DFT results

Task: estimate the GFN1-xTB (tight binding) result for hexagonal WMoSe2S2 (space group No. 187) (2 + 2 superlattice) (remark: doubtful: it relaxed to a cell whose proportions differ from the given one's by over 8%).
Answer: bulk modulus 55 GPa